Task: estimate the r²SCAN+rVV10 result for a surface Hf atom (bonded to 6 O, and to N of the adsorbate; 1.5 Å below the adsorbate-free surface's top heavy atom; one of 2 alike) beside the adsorbed product of the step O-H* + Ta(NtBu)(NEt2)3 → O-Ta(NtBu)(NEt2)2* + HNEt2 on surface-hydroxylated m-HfO2(-111) (2.3 OH_t and 2.3 OH_br per nm²) (at a coverage of 0.76/nm²) (remark: the product may have lower forms).
Answer: minimum bond distance r_min(Hf–O) 2.05 Å, longest Hf-O bond distance 2.22 Å and length of the Hf-N bond to the adsorbed species 2.24 Å